Simulation summary

Within HSE06, Be on C's site next to O on C's site in C (space group Fd-3m) (charge +1, spin 1/2, about Cs symmetry, nucleus: C with 4 C at 1.50 to 1.55 Å, 1.5 Å from the atom with the most spin) is found to have an isotropic ¹³C hyperfine coupling constant of -10.9 MHz, an anisotropic ¹³C HFC A_aniso (A∥ = A_iso + 2A_aniso) of 2.14 MHz, a spin density integrated over the atom's Voronoi cell of 0.005 electrons, a spin-up minus spin-down s occupation in the atom's PAW sphere of -0.001 electrons and a net p-electron spin within the atom's projector augmented-wave sphere of 0.001 electrons.
a near-interface O vacancy with 2 N substituting for 2 adjacent O in model 2 of a-SiO2 on a-InGaZnO4 (at a depth of 2.3 Å in amorphous InGaZnO4 from interface 1) was studied in TASK (remark: one site in one model; shallow levels aren't counted; involves a charge at which two N have bonded as N2 or its anion; the defect moves or rebonds away from this site; includes a wider rearrangement of the stack; its depth differs with its charge), where its stable charge state at the VBM of amorphous InGaZnO4 equals 6 e.
Within r2SCAN ΔSCF on HSE06 geometries, an O atom (bonded to 2 Si at 1.62 to 1.64 Å with an angle of 153°; 1.9 Å from the defect's centre; 1.0 Å into the amorphous SiO2 from the interface) at a Si vacancy (charge -1; spin moment 1 μB; 0.9 Å into the Si from the interface) in a stack of SiO2 on Si(111) (remark: atoms' shifts narrowly missed their lab check; one small model of the interface; the mean of any spin-split line; the carrier is trapped on other atoms nearby) is found to have an O 1s BE shift (reference: mean peak position inside the amorphous SiO2, defect absent) of -1.19 eV.
A C atom (in C10H31N5Ta; bonded to 3 H and N; one of 10 alike) of reacted Ta(NMe2)5 (turned into C10H31N5Ta (with H from the slab, on O)) on hydroxylated anatase TiO2(001) at a terminal OH coverage of 4.7 nm⁻² (at a coverage of 0.78/nm²) was studied in HSE06 ΔSCF on r2SCAN+rVV10 geometries (remark: its lab check passed, but had no case like this; the real surface's full reconstruction is left out; other products may be lower), where its C 1s binding energy (referenced to the vacuum level of the adsorbate-free surface, calibrated to one measured line) equals 290.70 eV.
a 3-atom Ni cluster on θ-TaN(0001), with a full layer of NH in the places of the next N (unreacted with the surface) was studied in PBEsol (remark: the same calculation in r2SCAN+rVV10 missed its lab check; rests on an intact structure that is metastable against reacting with the surface; an idealized termination), where its energy difference between heaped or upright and flat-lying structures (former minus latter) equals 1.57 eV.
An O atom (bonded to 1 In and 2 Ga at 1.87 to 2.12 Å) in amorphous indium-gallium oxide (1:1 In:Ga) (undefected host, quenched structure no. 7) was studied in r2SCAN (remark: such values missed their lab check; a learned potential made the glass), where its ¹⁷O C_Q equals 4.01 MHz and its EFG asymmetry parameter η equals 0.42.
A Zn atom (bonded to 5 O; 3.52 Å from the defect) at an O vacancy holding two H (charge +2; as one H on metal and a hydroxyl; the missing O was bonded to 2 In, 1 Ga and 1 Zn; nearest metals Zn at 1.8 Å, Ga at 1.9 Å, In at 2.8 Å, In at 2.8 Å and In at 3.2 Å) in amorphous In-Ga-Zn oxide (In:Ga:Zn = 3:2:1) was studied in LAK on r2SCAN geometries (remark: such values missed their lab check; a learned potential made the glass; the sign means little, as η is near 1), where its C_Q (e²qQ/h) of ⁶⁷Zn equals -11.2 MHz.
Within r2SCAN+rVV10//rev-vdW-DF2, the reaction Co(CH2CHCH2)* → Co* + CH2CHCH2* on Co/Si-terminated CoSi2(110) (remark: this method puts whole depositions too far uphill) is found to have a ΔE of reaction with adsorbates at infinite separation of -0.55 eV.
the reaction of ZrCl4 with CH3SH to form Zr(CH3S)Cl3 and HCl in the gas phase was studied in transition-state theory with Eckart tunneling on r2SCAN-D4//ωB97X-D3(BJ) (remark: the same calculation in ωB97M-V missed its lab check on rates), where its log10 of the high-pressure-limit rate constant (cm³ molecule⁻¹ s⁻¹) at 100 °C equals -20.3, its log10 of the high-pressure-limit rate constant (cm³ molecule⁻¹ s⁻¹) at 200 °C equals -18.9, its log10 of the high-pressure-limit rate constant (cm³ molecule⁻¹ s⁻¹) at 300 °C equals -17.9 and its log10 of the high-pressure-limit rate constant (cm³ molecule⁻¹ s⁻¹) at 400 °C equals -17.2.
Sb at the (10-11)[1-210] symmetric tilt grain boundary in hcp Ru (substituting on the most open Ru site, one solute atom per 0.66 nm²) was studied in r2SCAN (remark: this method missed its lab check), where its energy of the segregated solute minus that of the solute on a substitutional site in bulk Ru equals -0.12 eV.
Within HSE06 on r2SCAN geometries, an O atom (bonded to 2 In and 2 Ga; 3.83 Å from the defect) at an O vacancy holding two H (charge +2; as one H on metal and a hydroxyl; the missing O was bonded to 3 Ga; nearest metals Ga at 1.9 Å, Ga at 1.9 Å, Ga at 3.1 Å, Ga at 3.8 Å and Ga at 3.9 Å) in amorphous indium-gallium oxide (1:5 In:Ga) (remark: such values missed their lab check; a learned potential made the glass) is found to have a ¹⁷O C_Q of 2.01 MHz.
N on Ge's site next to a vacancy of Ge in diamond-cubic Ge (space group Fd-3m) (at the measured lattice, charge -2, spin 1/2, about Cs symmetry, nucleus: Ge with 3 Ge at 2.48 to 2.53 Å, with the most spin, mean of 2 alike) was studied in HSE06 (remark: probably depends on the cell's size; sensitive to the k-mesh; the isotropic part lacks core polarization), where its isotropic hyperfine coupling A_iso of the ⁷³Ge nucleus equals -193 MHz and its ⁷³Ge axial hyperfine parameter b (defined by A∥ = a + 2b) equals -6.75 MHz.
Within r2SCAN, a Ga atom (bonded to 4 O; 3.26 Å from the defect) at an O vacancy holding one H (charge -1; as H on metal; the missing O was bonded to 2 Ga and 1 Zn; nearest metals Ga at 1.8 Å, Ga at 1.9 Å, Ga at 3.1 Å, Ga at 3.1 Å and Zn at 3.3 Å) in amorphous gallium-zinc oxide (2:1 Ga:Zn) (remark: such values missed their lab check; a learned potential made the glass; metals trap two of the electrons; the sign means little, as η is near 1) is found to have a gallium-71 quadrupolar coupling C_Q of -10.5 MHz and an EFG asymmetry parameter η of 0.99.
Within rev-vdW-DF2, a bilayer of GaSe-type Ga2SSe (S-Ga-Ga-Se from the bottom) on H-MoTe2 sliding from AbA BccB to AbA CaaC stacking (stacking listed bottom to top, anions in uppercase, layers strained to a common in-plane lattice constant) (remark: not checked against measurements) is found to have a lattice constant of 3.603 Å, a change in the electrostatic potential step (top vacuum minus bottom vacuum) of 74.0 mV and a 2D ferroelectric polarization (half the magnitude of the out-of-plane dipole change per area on switching) of 0.328 pC/m.
The Bi(Si)-Au(Si) complex in c-elemental silicon (charge -1, spin 1/2, about C1 symmetry, nucleus: Si with 4 Si at 2.32 to 2.36 Å, 6.08 Å from the atom with the most spin) was studied in r2SCAN on HSE06 geometries, where its spin density integrated over the atom's Voronoi cell equals 0.021 electrons.
Chromium hopping between interstitial positions in Ti (titanium) (space group P63/mmc) was studied in r2SCAN (remark: not checked against measurements; a lower path may be missing), where its highest saddle-point energy along the Cr diffusion path relative to bulk Cr equals 2.41 eV.
Within rev-vdW-DF2, Rh(Me-amd)(CO)2 adsorbed on Rh(111) precovered with 6.4 CH3 per nm² (1.57 nm² cell, Me-amd: N,N'-dimethylacetamidinate) (remark: this method missed its lab check on clean surfaces; a ligand is bound by another atom than usual) is found to have a shift in adsorption energy vs. the clean surface (positive if weaker) of 1.06 eV.
Within DD-PBE0 on HSE06 geometries, the Ga(Al)-Ca(Al) complex in α-aluminum(III) oxide (space group R-3c) (charge 0, spin 1/2, about C1 symmetry, nucleus: Al with 6 O at 1.84 to 1.95 Å, 1.95 Å from the atom with the most spin) is found to have a ²⁷Al C_Q of 4.42 MHz and a spin density integrated over the atom's Voronoi cell of 0.002 electrons.
Ge_N-doped cubic BN (F-43m) at 6.25% N-site occupancy (5.3×10^21 cm^-3) (periodic dopant array, charge state q = 0, cell fixed to the undoped r2SCAN lattice, local symmetry -43m, no SOC) was studied in LAK on r2SCAN geometries (remark: not checked against measurements; another form is close in energy, and other methods may prefer it; its carriers are neither clearly free nor bound; the valence band edge is ill-defined), where its calculated centroid of the minority-spin Ge p-derived in-gap level, measured from the valence band maximum equals 1.96 eV, its calculated bottom of the minority-spin Ge p level in the gap above the valence band edge equals 1.58 eV, its calculated E_top(Ge p, minority spin, in gap) − E_VBM equals 2.43 eV, its filling of the minority-spin germanium p level in the gap equals 69 % and its Ge site projection of the spin-minority Ge p-derived gap state equals 35 %.
Within B2GP-PLYP-D3(BJ)//ωB97X-D3(BJ), the gas-phase dissociative ionization e⁻ + IrCp(vtms)(CO) → IrCp(CO)⁺ + SiMe3(vinyl) + 2 e⁻ (vtms: vinyltrimethylsilane) (remark: not checked against measurements) is found to have a thermochemical reaction threshold ΔE(0 K) of 9.94 eV.
The reaction N-Si(SiCl3)Cl2* + N2H4 → N-Si(SiCl3)Cl(NHNH2)* + HCl (co-reactant's ligand exchange; following N-H* + Si2Cl6 → N-Si(SiCl3)Cl2* + HCl; the grafted Si is bonded to one NH of the surface; SiCl3 = trichlorosilyl) on β-Si3N4 (0001) surface with NH2 and NH densities of 6.0 and 6.0 nm⁻², respectively (1.50 nm² slab cell) was studied in r2SCAN+rVV10 (remark: not checked against measurements), where its adsorption energy of the reactant before it reacts (negative values mean binding) equals -0.82 eV, its ΔE_rxn from the separated reactants to the separated products equals 0.35 eV, its reaction energy at the most stable site found, from separated reactants to separated products equals 0.15 eV, its pre-desorption reaction energy, from separated reactants to adsorbed products equals -0.70 eV and its energy cost of desorbing the gaseous product from the surface equals 1.05 eV.
Within r2SCAN, the V(Ga)-S(N) complex in wurtzite gallium mononitride (spin state with total moment 3 μB for defect charge +1 and 2 μB for defect charge 0, metastable form of the defect at charge 0) (remark: the spin is unsure; such values missed their lab check) is found to have an emission bandwidth at 0 K for electron capture by a center of charge +1 of 0.30 eV.
Within HSE06 on r2SCAN geometries, an O vacancy with one H 2.3 Å away (charge 0; as H on metal; the missing O was bonded to 3 In; the metals nearest to the vacant site are In at 1.9 Å, In at 2.1 Å, In at 2.2 Å, In at 2.9 Å and In at 3.3 Å) in amorphous indium-zinc oxide (5:1 In:Zn) (remark: not checked against measurements; a learned potential made the glass; it may ionize in a larger cell; this form is never the stable one in HSE06) is found to have an In, Ga and H hyperfine-induced ESR width (SD of the full spectrum about its centre) of 178.4 mT, an rms width of the whole ESR spectrum from In, Ga and H hyperfine coupling with the dominant nucleus omitted of 120.3 mT and a spin participation number divided by the number of atoms in the cell (N ≈ 170) of 0.067.
An O atom (bonded to 3 In; 3.27 Å from the defect) at interstitial H (charge -1; as H on metal; nearest metals Ga at 1.6 Å, In at 2.9 Å, In at 3.1 Å, Zn at 3.2 Å and In at 3.3 Å) in amorphous In-Ga-Zn oxide (In:Ga:Zn = 10:1:1) was studied in LAK on r2SCAN geometries (remark: such values missed their lab check; a learned potential made the glass; the structure isn't a minimum in HSE06; usually not the lowest form at this charge), where its ¹⁷O C_Q equals 5.23 MHz.